Relaxed structures from a DFT study of interstitial H near the interface of amorphous Al2O3 on bixbyite In2O3(001)

They can include metastable forms and reference structures, such as a clean host or a free molecule. Learned potentials proposed many of the starting structures, and made any amorphous part.

A periodic cell (Al44HIn48O138, charge -1), relaxed in r2SCAN:
231
Lattice="10.1571 0 0 0 10.1571 0 0 0 26.5713" pbc="T T T"
O 6.523 4.075 0.066
O 1.963 4.515 0.243
O 3.893 9.474 0.315
In 2.679 7.78 0.952
In 7.883 2.712 1.104
In 0.098 4.967 1.085
In 7.62 7.766 1.144
In 0.217 9.846 1.062
In 5.293 0.579 1.24
In 2.714 2.801 1.232
In 5.364 5.449 1.257
O 9.316 1.262 2.058
O 1.211 6.459 2.113
O 6.319 9.11 2.108
O 4.218 4.037 2.198
O 4.018 6.802 2.311
O 9.087 8.678 2.443
O 1.732 9.183 2.38
O 3.669 1.348 2.517
O 8.741 4.152 2.453
O 6.807 6.353 2.503
O 6.511 1.762 2.59
O 1.37 3.661 2.654
In 7.832 0.141 3.315
In 2.669 5.264 3.309
In 0.488 7.776 3.642
In 9.983 2.692 3.67
In 5.522 7.777 3.662
In 4.928 2.691 3.753
In 2.669 0.172 3.977
In 7.8 5.241 4.05
O 4.002 8.745 4.732
O 8.75 1.288 4.845
O 1.358 1.723 4.803
O 6.452 3.697 4.804
O 9.109 6.827 4.776
O 6.792 9.211 4.831
O 3.666 4.157 4.882
O 1.735 6.374 4.86
O 9.218 4.046 5.234
O 6.322 6.456 5.213
O 1.252 9.129 5.182
O 4.103 1.355 5.253
In 0.161 0.514 6.205
In 2.689 2.725 6.208
In 7.782 2.715 6.212
In 5.225 4.923 6.226
In 0.165 5.601 6.203
In 2.678 7.8 6.198
In 7.76 7.796 6.192
In 5.231 9.987 6.191
O 6.336 1.383 7.165
O 1.271 4.068 7.191
O 4.106 6.463 7.187
O 9.19 9.138 7.153
O 6.801 4.142 7.539
O 8.742 6.376 7.532
O 3.647 9.232 7.526
O 1.718 1.303 7.561
O 9.115 1.75 7.624
O 1.351 6.838 7.627
O 6.418 8.769 7.606
O 4.023 3.685 7.658
In 7.756 0.188 8.372
In 2.687 5.269 8.416
In 0.496 2.731 8.739
In 5.569 2.718 8.748
In 4.867 7.818 8.728
In 9.967 7.81 8.723
In 2.68 0.191 9.082
In 7.784 5.256 9.061
O 6.42 6.831 9.811
O 6.793 1.287 9.938
O 4.017 1.762 9.934
O 9.123 3.692 9.866
O 1.333 8.782 9.874
O 8.726 9.243 9.909
O 1.719 4.172 9.981
O 3.631 6.405 9.973
O 1.251 1.404 10.34
O 6.369 4.068 10.292
O 9.214 6.47 10.315
O 4.093 9.169 10.307
In 7.784 2.722 11.25
In 5.243 5.61 11.226
In 7.737 7.812 11.208
In 5.201 0.544 11.29
In 2.675 2.727 11.314
In 0.154 4.931 11.284
In 2.679 7.85 11.29
In 0.11 10.033 11.252
O 4.145 4.068 12.188
O 6.276 9.131 12.22
O 9.181 1.395 12.381
O 1.23 6.467 12.431
O 6.425 1.812 12.648
O 8.745 4.152 12.621
O 6.826 6.36 12.569
O 9.06 8.799 12.611
O 1.674 9.245 12.624
O 4.031 6.907 12.711
O 1.37 3.695 12.754
O 3.605 1.336 12.867
In 7.676 0.135 13.397
In 2.748 5.303 13.397
In 4.92 2.772 13.816
In 5.627 7.699 13.812
In 0.352 7.84 13.79
In 9.956 2.799 13.858
In 7.88 5.331 14.132
In 2.396 0.257 14.217
O 3.776 4.231 14.838
O 8.893 7.024 14.89
O 6.911 8.975 14.891
O 0.975 1.597 15.132
O 6.684 3.537 15.092
O 4.06 8.963 15.056
O 8.6 1.102 15.218
O 5.685 1.213 15.222
O 6.1 6.129 15.248
O 9.293 4.174 15.336
H 3.483 8.217 15.318
O 0.985 9.154 15.31
O 2.391 6.47 15.406
Al 7.164 1.954 15.776
Al 7.96 8.102 15.952
Al 10.049 0.251 16.082
Al 4.678 0.157 16.151
O 3.226 1.122 16.272
Al 6.044 4.722 16.254
Al 3.101 4.918 16.33
O 1.578 3.943 16.438
Al 1.843 2.138 16.73
Al 10.135 4.721 16.744
Al 1.689 7.083 16.917
O 9.101 9.078 16.942
O 4.646 4.09 17.149
O 0.071 6.437 17.221
O 7.469 4.854 17.403
O 7.038 7.594 17.362
O 7.237 2.033 17.547
O 0.576 1.102 17.553
O 5.509 9.864 17.6
O 2.827 5.983 17.801
O 1.442 8.451 18.032
O 9.73 3.889 18.34
Al 7.963 3.423 18.423
Al 7.585 6.309 18.398
Al 9.813 8.186 18.37
O 2.425 2.79 18.468
Al 4.152 3.196 18.584
Al 5.828 8.263 18.591
Al 6.471 0.79 18.718
O 4.11 7.973 18.982
Al 0.74 0.727 19.284
O 4.969 1.78 19.368
Al 1.08 3.601 19.377
O 6.186 6.561 19.386
O 8.883 6.973 19.449
Al 2.574 8.7 19.384
Al 3.363 6.191 19.505
O 6.799 9.384 19.595
O 9.73 9.551 19.62
O 6.894 3.881 19.718
O 4.276 4.529 19.713
O 2.434 0.26 19.755
O 7.689 1.431 20.011
O 0.305 2.2 20.201
O 1.855 4.872 20.302
O 2.094 7.317 20.34
Al 5.948 5.293 20.603
Al 8.213 9.84 20.667
Al 3.931 0.999 20.777
Al 6.505 2.551 20.929
O 4.302 6.271 21.226
Al 8.566 6.79 21.263
O 3.109 2.46 21.526
Al 3.715 4.206 21.471
Al 9.298 2.274 21.609
O 5.547 1.21 21.728
O 7.319 5.666 21.712
Al 1.651 6.155 21.685
O 5.467 3.931 21.81
O 7.888 8.375 21.796
O 3.726 9.495 21.758
O 9.16 0.54 22.017
O 10.039 6.114 22.014
O 7.779 2.95 22.096
Al 3.989 7.724 22.214
O 0.166 3.403 22.53
O 2.526 4.668 22.72
Al 1.84 2.85 22.837
O 1.482 0.969 22.916
O 2.402 7.351 22.875
Al 6.939 4.228 23.097
Al 2.925 -0.001 23.195
Al 0.002 0.071 23.401
Al 9.937 4.959 23.426
Al 6.948 8.294 23.356
Al 5.736 1.181 23.482
O 5.223 7.763 23.487
O 0.104 8.566 23.931
O 6.914 10.027 23.972
O 4.107 0.924 24.099
O 6.168 2.734 24.146
O 6.121 5.412 24.135
O 8.415 4.656 24.175
O 7.955 7.355 24.421
O 0.863 5.859 24.545
O 1.69 3.129 24.602
Al 1.754 7.711 24.559
O 2.489 9.363 24.647
O 9.503 1.069 24.765
Al 4.833 6.356 24.892
Al 2.346 4.87 25.139
O 4.126 4.583 25.286
Al 7.468 5.776 25.288
Al 7.937 0.369 25.373
O 3.139 6.806 25.427
Al 9.441 7.771 25.389
Al 0.485 2.256 25.58
Al 5.287 3.275 25.575
Al 3.236 0.486 25.746
O 6.02 6.742 26.267
O 0.883 8.062 26.29
O 8.614 9.157 26.283
O 4.234 2.017 26.409
O 1.607 1.171 26.512
O 6.939 1.21 26.482
O 9.598 3.245 26.529
O 8.794 6.346 26.53

A periodic cell (Al44HIn48O138, charge -1), relaxed in r2SCAN:
231
Lattice="10.1571 0 0 0 10.1571 0 0 0 26.5713" pbc="T T T"
O 6.587 4.044 0.083
O 1.955 4.522 0.178
O 3.872 9.41 0.305
In 2.645 7.715 0.904
In 0.097 4.939 1.013
In 7.883 2.675 1.122
In 7.589 7.705 1.127
In 0.206 9.785 1.055
In 5.267 0.529 1.233
In 2.716 2.797 1.165
In 5.291 5.391 1.16
O 9.31 1.206 2.066
O 1.19 6.404 2.108
O 6.301 9.063 2.104
O 4.21 3.993 2.204
O 3.987 6.755 2.275
O 9.067 8.617 2.442
O 1.72 9.12 2.383
O 3.651 1.312 2.506
O 8.767 4.117 2.451
O 6.757 6.281 2.476
O 6.501 1.706 2.601
O 1.384 3.607 2.623
In 7.823 0.086 3.296
In 2.66 5.213 3.281
In 9.996 2.646 3.64
In 0.485 7.726 3.626
In 5.507 7.707 3.624
In 4.916 2.645 3.733
In 2.669 0.12 3.951
In 7.788 5.19 4.014
O 4.006 8.681 4.724
O 8.755 1.23 4.83
O 1.36 1.674 4.792
O 6.448 3.645 4.793
O 9.11 6.766 4.759
O 6.792 9.148 4.816
O 3.663 4.116 4.884
O 1.745 6.323 4.854
O 4.107 1.298 5.245
O 9.222 3.992 5.218
O 6.314 6.404 5.205
O 1.264 9.073 5.181
In 0.167 0.461 6.182
In 2.696 2.675 6.192
In 7.791 2.655 6.177
In 5.228 4.867 6.217
In 0.179 5.539 6.178
In 2.689 7.742 6.194
In 7.764 7.739 6.163
In 5.24 9.924 6.165
O 6.352 1.316 7.147
O 9.197 9.081 7.13
O 1.285 4.017 7.188
O 4.118 6.403 7.23
O 1.734 1.247 7.544
O 6.813 4.073 7.518
O 8.763 6.32 7.502
O 3.668 9.172 7.525
O 9.124 1.695 7.606
O 1.373 6.776 7.632
O 6.433 8.711 7.592
O 4.034 3.625 7.661
In 7.772 0.128 8.356
In 2.704 5.214 8.433
In 5.588 2.631 8.72
In 0.513 2.667 8.717
In 4.898 7.776 8.734
In 9.974 7.754 8.697
In 7.824 5.177 9.014
In 2.705 0.147 9.065
O 6.457 6.75 9.772
O 1.341 8.745 9.838
O 6.814 1.211 9.943
O 4.042 1.707 9.943
O 9.138 3.613 9.859
O 8.741 9.178 9.889
O 1.737 4.111 9.977
O 3.677 6.349 10.08
O 1.267 1.341 10.32
O 6.416 3.958 10.252
O 9.217 6.398 10.287
O 4.114 9.117 10.321
In 5.329 5.469 11.147
In 7.763 7.748 11.194
In 0.12 9.977 11.241
In 5.226 0.502 11.318
In 7.813 2.644 11.267
In 2.68 2.658 11.303
In 0.132 4.849 11.263
In 2.655 7.827 11.254
O 4.135 4.089 12.203
O 6.325 9.08 12.222
O 1.268 6.405 12.314
O 9.233 1.352 12.396
O 6.754 6.294 12.539
O 8.736 4.099 12.646
O 9.108 8.724 12.587
O 1.679 9.182 12.623
O 6.431 1.78 12.679
O 1.321 3.587 12.723
O 3.614 1.332 12.888
O 3.862 7.244 13.144
In 2.629 5.173 13.345
In 7.749 0.108 13.384
In 0.401 7.726 13.815
In 4.913 2.786 13.881
H 3.279 7.387 13.93
In 5.804 7.689 13.869
In 9.955 2.761 13.961
In 2.408 0.196 14.19
In 7.874 5.262 14.172
O 3.676 4.308 14.84
O 8.857 7.026 14.8
O 7.003 9.022 14.905
O 6.647 3.52 15.13
O 2.121 6.666 15.133
O 8.657 1.202 15.205
O 1.172 1.644 15.24
O 6.106 6.084 15.212
O 5.579 1.212 15.274
O 0.951 9.17 15.317
O 9.353 4.227 15.376
O 3.541 9.223 15.734
Al 7.117 1.912 15.807
Al 8.074 8.125 15.977
Al 10.088 0.323 16.152
Al 6.023 4.744 16.318
Al 3.071 5.119 16.321
Al 4.515 0.401 16.423
Al 2.318 7.964 16.394
O 1.55 4.199 16.585
Al 10.049 4.906 16.848
O 3.489 1.743 16.939
Al 1.811 2.362 16.913
O 9.115 9.189 16.955
O 4.571 4.235 17.146
O 7.039 7.642 17.291
O 7.455 4.837 17.391
O 9.592 6.547 17.371
O 3.162 6.497 17.452
O 0.557 1.214 17.598
O 7.264 2.041 17.562
O 5.586 9.95 17.623
O 1.468 8.561 17.883
Al 7.771 6.375 18.276
Al 9.855 8.177 18.332
Al 4.02 3.114 18.448
Al 7.946 3.454 18.444
O 9.695 3.998 18.453
Al 5.911 8.323 18.536
O 2.238 2.958 18.651
Al 6.5 0.822 18.769
O 4.197 8.204 19.041
O 6.151 6.514 19.204
Al 0.723 0.801 19.33
Al 3.729 6.405 19.27
Al 2.557 8.765 19.285
O 4.967 1.831 19.411
Al 0.96 3.674 19.598
O 4.135 4.574 19.617
O 8.805 7.123 19.571
O 6.872 9.384 19.58
O 9.785 9.569 19.632
O 2.415 0.3 19.745
O 6.86 3.883 19.713
O 7.668 1.442 20.05
O 2.094 7.253 20.05
O 0.204 2.215 20.285
Al 5.916 5.286 20.513
O 1.763 4.776 20.708
Al 8.234 9.851 20.67
Al 3.913 1.026 20.774
Al 6.44 2.566 20.916
O 4.357 6.363 21.117
Al 8.445 6.855 21.291
Al 1.482 6.377 21.45
O 3.055 2.44 21.517
Al 3.598 4.241 21.451
O 5.518 1.208 21.747
Al 9.268 2.287 21.715
O 5.399 3.952 21.739
O 7.224 5.701 21.695
O 3.699 9.485 21.745
O 7.817 8.434 21.851
O 9.951 6.191 21.992
O 9.125 0.542 22.066
O 7.736 2.986 22.094
Al 3.998 7.723 22.176
O 0.197 3.396 22.626
O 2.345 7.321 22.721
O 1.458 0.93 22.936
Al 1.904 2.813 22.928
Al 6.869 4.27 23.04
O 2.836 4.452 23.088
Al 2.906 10.13 23.179
Al 10.145 0.037 23.412
Al 9.919 4.987 23.385
Al 6.892 8.322 23.385
Al 5.692 1.188 23.489
O 5.177 7.764 23.504
O 0.087 8.521 23.919
O 6.855 10.033 24.018
O 4.068 0.895 24.111
O 6.121 2.743 24.141
O 8.383 4.692 24.12
O 6.07 5.402 24.14
O 7.913 7.366 24.429
O 0.876 5.833 24.488
Al 1.727 7.63 24.475
O 2.48 9.283 24.608
O 1.718 2.985 24.7
O 9.479 1.009 24.791
Al 4.832 6.38 24.898
Al 2.427 4.774 25.015
Al 7.453 5.763 25.26
O 3.127 6.769 25.324
Al 7.907 0.34 25.392
Al 9.422 7.75 25.38
Al 0.465 2.174 25.606
Al 5.33 3.234 25.623
O 4.213 4.609 25.588
Al 3.207 0.416 25.73
O 6.032 6.756 26.269
O 0.866 8.021 26.282
O 8.595 9.126 26.3
O 4.237 1.959 26.416
O 1.583 1.077 26.546
O 6.919 1.19 26.503
O 9.586 3.184 26.538
O 8.79 6.313 26.507

A periodic cell (Al44HIn48O138, charge +1), relaxed in HSE06:
231
Lattice="10.1571 0 0 0 10.1571 0 0 0 26.5713" pbc="T T T"
O 6.442 3.999 0.168
O 1.945 4.5 0.273
O 3.866 9.491 0.358
In 2.674 7.785 0.957
In 7.865 2.692 1.119
In 0.078 4.954 1.09
In 0.207 9.843 1.079
In 5.288 0.574 1.248
In 2.707 2.789 1.248
In 7.609 7.76 1.151
In 5.352 5.436 1.271
O 9.304 1.244 2.102
O 1.188 6.432 2.145
O 6.309 9.094 2.135
O 4.189 4.046 2.244
O 4.001 6.795 2.329
O 1.707 9.169 2.418
O 8.735 4.131 2.485
O 6.792 6.345 2.529
O 9.07 8.666 2.479
O 3.659 1.34 2.554
O 6.493 1.73 2.63
O 1.366 3.629 2.689
In 7.816 0.123 3.327
In 2.647 5.243 3.314
In 9.973 2.669 3.682
In 0.473 7.755 3.651
In 5.515 7.762 3.667
In 4.909 2.676 3.763
In 2.661 0.149 3.992
In 7.786 5.218 4.061
O 1.341 1.69 4.836
O 6.436 3.673 4.833
O 9.103 6.798 4.811
O 4.001 8.718 4.763
O 8.74 1.264 4.869
O 3.651 4.132 4.913
O 1.724 6.35 4.883
O 6.784 9.184 4.861
O 6.314 6.431 5.235
O 1.249 9.101 5.21
O 4.095 1.326 5.281
O 9.196 4.024 5.263
In 0.146 0.482 6.213
In 2.68 2.695 6.217
In 7.77 2.683 6.224
In 5.212 4.892 6.232
In 0.152 5.575 6.216
In 2.667 7.767 6.212
In 7.746 7.768 6.205
In 5.221 9.954 6.206
O 6.337 1.344 7.184
O 1.263 4.038 7.204
O 4.095 6.429 7.205
O 9.174 9.108 7.178
O 3.64 9.187 7.549
O 1.709 1.27 7.58
O 9.107 1.709 7.637
O 6.787 4.111 7.563
O 8.721 6.352 7.565
O 1.328 6.803 7.647
O 6.404 8.73 7.635
O 4.018 3.655 7.672
In 7.75 0.148 8.393
In 2.678 5.232 8.417
In 0.492 2.686 8.741
In 9.935 7.77 8.748
In 5.566 2.693 8.756
In 4.859 7.779 8.752
In 2.669 0.151 9.091
In 7.761 5.229 9.087
O 6.785 1.269 9.933
O 4.013 1.719 9.919
O 9.115 3.65 9.856
O 6.402 6.808 9.893
O 1.314 8.742 9.882
O 8.71 9.191 9.939
O 1.71 4.112 9.971
O 3.627 6.368 9.961
O 1.244 1.346 10.347
O 6.366 4.053 10.311
O 9.173 6.417 10.345
O 4.075 9.14 10.319
In 7.782 2.686 11.249
In 5.191 0.527 11.294
In 2.67 2.667 11.316
In 0.152 4.862 11.268
In 5.23 5.584 11.277
In 2.662 7.805 11.277
In 7.729 7.764 11.288
In 0.112 9.973 11.284
O 4.119 4.026 12.165
O 6.287 9.128 12.212
O 1.22 6.408 12.346
O 9.173 1.345 12.362
O 6.419 1.797 12.626
O 8.779 4.085 12.603
O 9.081 8.745 12.644
O 1.368 3.635 12.742
O 6.747 6.34 12.737
O 4.009 6.866 12.668
O 1.665 9.168 12.655
O 3.607 1.293 12.825
In 7.677 0.127 13.413
In 2.724 5.259 13.382
In 4.887 2.72 13.811
In 0.39 7.726 13.787
In 5.47 7.831 13.831
In 10.016 2.691 13.879
In 7.951 5.245 14.109
In 2.54 0.057 14.265
O 3.863 4.272 14.809
O 8.864 6.953 14.866
O 6.97 8.932 14.863
O 6.701 3.654 15.039
O 4.172 9.089 14.951
O 1.045 1.39 15.069
O 8.657 1.115 15.183
O 5.787 1.301 15.207
O 2.101 6.263 15.235
O 9.335 4.11 15.316
O 1.066 8.886 15.425
O 5.715 6.237 15.539
Al 7.259 2.042 15.755
Al 8.05 8.122 15.934
Al 4.77 0.168 16.076
Al 10.139 0.174 16.09
O 3.316 1.151 16.245
H 6.04 6.859 16.232
Al 5.933 4.64 16.294
Al 3.039 4.912 16.275
O 1.59 3.846 16.391
Al 1.903 2.078 16.733
Al 0.046 4.748 16.701
Al 1.645 7.264 16.673
O 9.131 9.075 16.942
O 4.559 3.995 17.136
O 0.078 6.48 17.17
O 7.021 7.571 17.274
O 7.403 4.871 17.363
O 0.621 1.066 17.527
O 7.271 2.081 17.521
O 2.832 6.1 17.624
O 5.573 9.887 17.557
O 1.452 8.475 18.015
O 9.727 3.934 18.289
Al 7.969 3.467 18.407
Al 7.591 6.314 18.379
Al 9.866 8.159 18.387
O 2.394 2.76 18.475
Al 4.11 3.164 18.603
Al 5.827 8.301 18.586
Al 6.491 0.817 18.701
O 4.122 7.992 18.954
Al 0.757 0.728 19.279
Al 1.054 3.607 19.348
Al 2.589 8.717 19.348
O 4.978 1.783 19.372
Al 3.3 6.195 19.401
O 6.199 6.598 19.354
O 8.88 6.975 19.425
O 6.831 9.4 19.561
O 9.742 9.554 19.609
O 6.91 3.92 19.706
O 4.256 4.553 19.663
O 2.446 0.265 19.763
O 7.685 1.451 20.007
O 0.273 2.212 20.164
O 1.837 4.921 20.199
O 2.1 7.34 20.307
Al 5.934 5.335 20.585
Al 8.229 9.853 20.652
Al 3.933 1.009 20.791
Al 6.495 2.579 20.917
O 4.291 6.275 21.195
Al 8.562 6.804 21.254
Al 3.713 4.241 21.433
O 3.106 2.485 21.509
Al 9.279 2.286 21.588
Al 1.658 6.173 21.64
O 5.542 1.239 21.735
O 7.301 5.699 21.709
O 5.461 3.959 21.784
O 7.889 8.392 21.786
O 3.738 9.51 21.776
O 9.172 0.554 22.01
O 10.047 6.133 21.994
O 7.767 2.968 22.092
Al 3.988 7.725 22.195
O 0.156 3.41 22.505
O 2.486 4.686 22.646
Al 1.832 2.873 22.817
O 1.494 0.988 22.942
O 2.405 7.357 22.864
Al 6.942 4.252 23.087
Al 2.936 0.01 23.209
Al 6.939 8.321 23.341
Al 0.007 0.095 23.403
Al 9.967 4.976 23.403
Al 5.732 1.207 23.484
O 5.224 7.751 23.48
O 0.12 8.592 23.959
O 6.905 10.044 23.98
O 4.111 0.938 24.125
O 6.164 2.752 24.165
O 8.435 4.707 24.156
O 6.131 5.412 24.166
O 7.956 7.418 24.434
Al 1.765 7.716 24.547
O 1.657 3.172 24.593
O 0.875 5.883 24.554
O 2.504 9.364 24.66
O 9.494 1.075 24.779
Al 4.833 6.361 24.9
Al 2.326 4.882 25.175
Al 7.499 5.845 25.242
O 4.107 4.596 25.287
Al 7.931 0.367 25.38
Al 9.457 7.807 25.404
O 3.14 6.82 25.464
Al 0.473 2.272 25.579
Al 5.262 3.278 25.583
Al 3.227 0.488 25.758
O 6.03 6.726 26.293
O 0.887 8.091 26.331
O 8.621 9.171 26.323
O 4.213 2.015 26.439
O 1.589 1.187 26.534
O 6.943 1.176 26.523
O 8.794 6.365 26.537
O 9.58 3.234 26.563

A periodic cell (Al44HIn48O138, net moment 1 μB), relaxed in HSE06:
231
Lattice="10.1571 0 0 0 10.1571 0 0 0 26.5713" pbc="T T T"
O 6.437 3.992 0.172
O 1.938 4.489 0.254
O 3.865 9.488 0.362
In 2.674 7.777 0.952
In 7.863 2.688 1.122
In 0.08 4.95 1.082
In 7.607 7.757 1.148
In 0.206 9.836 1.077
In 2.705 2.791 1.243
In 5.285 0.574 1.251
In 5.349 5.436 1.271
O 9.306 1.241 2.102
O 1.19 6.429 2.141
O 6.309 9.094 2.133
O 4.185 4.046 2.241
O 4.002 6.795 2.332
O 1.71 9.169 2.415
O 8.735 4.132 2.482
O 6.792 6.345 2.527
O 9.071 8.664 2.476
O 3.658 1.344 2.554
O 6.492 1.73 2.631
O 1.366 3.633 2.684
In 7.82 0.126 3.328
In 2.647 5.245 3.318
In 0.479 7.759 3.65
In 9.974 2.674 3.684
In 5.519 7.766 3.67
In 4.91 2.683 3.766
In 2.662 0.156 3.994
In 7.791 5.226 4.062
O 1.347 1.702 4.836
O 6.44 3.683 4.826
O 9.107 6.807 4.803
O 4.005 8.729 4.757
O 8.744 1.274 4.867
O 3.656 4.139 4.912
O 1.728 6.361 4.878
O 6.788 9.191 4.854
O 6.32 6.44 5.233
O 1.253 9.112 5.206
O 4.097 1.336 5.278
O 9.204 4.035 5.258
In 0.155 0.498 6.222
In 2.686 2.706 6.228
In 7.777 2.698 6.229
In 5.22 4.903 6.239
In 0.158 5.587 6.222
In 2.673 7.78 6.215
In 7.755 7.781 6.209
In 5.228 9.969 6.208
O 6.342 1.363 7.178
O 1.271 4.052 7.204
O 4.098 6.442 7.195
O 9.182 9.123 7.17
O 3.644 9.206 7.542
O 1.718 1.285 7.582
O 9.12 1.728 7.635
O 6.799 4.127 7.554
O 8.734 6.365 7.55
O 1.337 6.818 7.641
O 6.41 8.756 7.619
O 4.028 3.669 7.671
In 7.756 0.17 8.397
In 2.685 5.247 8.431
In 4.865 7.798 8.749
In 0.501 2.705 8.76
In 5.575 2.709 8.771
In 9.953 7.789 8.754
In 2.682 0.17 9.104
In 7.773 5.25 9.087
O 6.418 6.828 9.83
O 6.795 1.291 9.932
O 4.021 1.737 9.925
O 9.121 3.67 9.861
O 1.332 8.764 9.882
O 8.729 9.216 9.921
O 1.714 4.131 9.975
O 3.637 6.392 9.956
O 1.258 1.369 10.349
O 6.374 4.071 10.296
O 9.2 6.437 10.32
O 4.089 9.159 10.312
In 5.197 0.544 11.318
In 2.685 2.692 11.341
In 7.787 2.717 11.27
In 0.15 4.886 11.293
In 5.251 5.611 11.273
In 2.684 7.827 11.296
In 7.736 7.796 11.266
In 0.125 10.003 11.294
O 4.136 4.048 12.163
O 6.301 9.15 12.21
O 1.242 6.434 12.344
O 9.18 1.377 12.364
O 6.424 1.819 12.626
O 8.766 4.12 12.621
O 6.806 6.372 12.593
O 9.1 8.779 12.62
O 1.364 3.659 12.744
O 4.034 6.882 12.673
O 1.683 9.196 12.652
O 3.623 1.315 12.834
In 7.686 0.143 13.421
In 2.74 5.281 13.39
In 4.92 2.737 13.849
In 0.395 7.755 13.786
In 10.002 2.729 13.905
In 5.529 7.785 13.878
In 7.897 5.301 14.131
In 2.561 0.066 14.277
O 3.851 4.271 14.808
O 8.911 6.989 14.837
O 6.99 8.966 14.862
O 4.18 9.066 14.953
O 1.053 1.406 15.064
O 6.71 3.594 15.076
O 8.67 1.139 15.189
O 5.794 1.262 15.207
O 6.148 6.172 15.223
O 9.347 4.158 15.319
O 2.115 6.279 15.253
O 1.095 8.904 15.429
Al 7.247 2.019 15.784
Al 7.996 8.067 15.935
Al 4.778 0.14 16.077
Al 10.134 0.174 16.081
O 3.327 1.144 16.242
Al 5.979 4.748 16.242
H 4.696 6.397 16.186
Al 3.078 4.945 16.293
O 1.614 3.862 16.399
Al 1.915 2.086 16.717
Al 0.065 4.764 16.704
Al 1.634 7.278 16.676
O 9.129 9.063 16.906
O 4.619 4.029 17.122
O 0.065 6.498 17.177
O 7.424 4.877 17.383
O 7.062 7.607 17.352
O 0.632 1.069 17.519
O 7.299 2.055 17.554
O 5.561 9.89 17.578
O 2.763 6.08 17.68
O 1.439 8.482 18.026
O 9.751 3.936 18.298
Al 7.979 3.482 18.395
Al 7.582 6.32 18.391
Al 9.837 8.144 18.354
O 2.432 2.761 18.47
Al 4.152 3.18 18.572
Al 5.838 8.286 18.571
Al 6.499 0.806 18.714
O 4.123 7.974 18.965
Al 0.752 0.704 19.261
Al 1.081 3.588 19.344
Al 2.584 8.699 19.348
O 4.997 1.797 19.387
Al 3.326 6.2 19.41
O 6.203 6.587 19.393
O 8.889 6.954 19.445
O 6.805 9.397 19.591
O 9.724 9.542 19.596
O 6.928 3.897 19.72
O 4.276 4.554 19.657
O 2.446 0.25 19.764
O 7.699 1.43 20.049
O 0.285 2.191 20.155
O 1.87 4.872 20.256
O 2.103 7.322 20.319
Al 5.935 5.305 20.587
Al 8.224 9.83 20.653
Al 3.923 1.006 20.78
Al 6.48 2.56 20.918
O 4.276 6.254 21.214
Al 8.556 6.78 21.249
Al 3.683 4.239 21.42
O 3.092 2.474 21.512
Al 9.25 2.26 21.552
Al 1.658 6.16 21.649
O 5.523 1.225 21.743
O 7.3 5.673 21.729
O 5.443 3.943 21.786
O 7.889 8.369 21.795
O 3.732 9.495 21.783
O 9.173 0.531 22.013
O 10.045 6.115 21.999
O 7.749 2.942 22.109
Al 3.98 7.714 22.193
O 0.138 3.385 22.491
O 2.485 4.669 22.691
Al 1.815 2.854 22.808
O 2.4 7.344 22.875
O 1.492 0.972 22.95
Al 6.934 4.24 23.081
Al 2.936 -0.001 23.212
Al 6.936 8.304 23.338
Al 0.003 0.083 23.403
Al 9.96 4.951 23.396
Al 5.726 1.197 23.485
O 5.219 7.734 23.482
O 0.116 8.581 23.964
O 6.897 10.029 23.984
O 4.108 0.923 24.134
O 6.158 2.737 24.175
O 8.432 4.691 24.162
O 6.126 5.393 24.177
O 7.949 7.405 24.44
Al 1.761 7.707 24.55
O 1.638 3.151 24.589
O 0.86 5.872 24.557
O 2.499 9.355 24.666
O 9.489 1.058 24.785
Al 4.827 6.354 24.897
Al 2.316 4.858 25.144
Al 7.497 5.83 25.242
O 4.098 4.589 25.291
Al 7.924 0.354 25.379
Al 9.453 7.792 25.402
O 3.139 6.82 25.468
Al 0.463 2.257 25.581
Al 5.258 3.276 25.583
Al 3.224 0.48 25.759
O 6.025 6.721 26.294
O 0.881 8.082 26.335
O 8.616 9.158 26.321
O 4.21 2.012 26.441
O 1.585 1.178 26.537
O 6.945 1.164 26.531
O 8.79 6.354 26.54
O 9.576 3.223 26.565
